## (100)-oriented alpha-cristobalite SiO₂ surface (P4₁2₁2), slab thickness = 7.6 Å
GGA-PBEsol results
E_vac − E_CBM: 2.5 eV
measured: SiO2 (amorphous): electron affinity 0.9 eV (298 K)

## (010)-oriented GaAlP₂ surface (Pmc2₁), slab thickness = 13.3 Å
GGA-PBEsol results
E_surf: 0.9 J/m2

## In6Te3Se2S (P3m1)
SCAN results
calculated max. energy gap near EF: 0.232 eV
calculated ε(lowest unoccupied) − ε(highest occupied): 0.232 eV

## TaW₇N₈ (Pm), neutral W vacancy (site 2 of 7), 32 atoms/cell
r²SCAN results
average outward displacement of the defect's nearest neighbors: 0.052 Å
maximum displacement of a host atom from its unrelaxed position: 0.152 Å

## In₂TaSbO₈ (Cm)
GGA-PBEsol results
ρ_calc: 7.115 g/cc
nearest-neighbor distance averaged over all atoms: 1.993 Å
unit-cell parameter a: 15.64 Å
unit cell dimension b: 3.748 Å
unit-cell edge length c: 5.258 Å
interaxial angle β in the conventional cell: 90.73 deg

## WGeSi (I4mm)
RPBE results
DOS near EF (about ±0.2 eV): 0.189 states/eV per atom
average Fermi velocity: 4.728 10⁵ m/s

## (110)-oriented zinc-blende CdS surface (F4̄3m), slab thickness = 6.2 Å
r²SCAN results
E_vac − E_CBM: 3.9 eV
measured: CdS (P63mc): electron affinity 4.5 eV (n-type)

## (010)-oriented Mg₃NiC₄ surface (Immm), slab thickness = 4.3 Å
GGA-PBEsol results
nearest-neighbor distance averaged over all atoms: 1.699 Å
vertical distance between the film's topmost and bottommost nuclei: 3.168 Å
minimum nearest-neighbour distance: 1.280 Å